Computed values

## single Sn adatom at a close-packed step of Au(100)
transition-state theory on RPBE with r²SCAN+rVV10's prefactor results
remark: the same calculation in r2SCAN+rVV10 missed its lab check on barriers
adatom jump rate per path on the terrace at 25 °C: 24 s⁻¹
adatom jump rate per path on the terrace at 100 °C: 3800 s⁻¹
adatom jump rate per path on the terrace at 250 °C: 1.2e+06 s⁻¹
adatom jump rate per path on the terrace at 400 °C: 3e+07 s⁻¹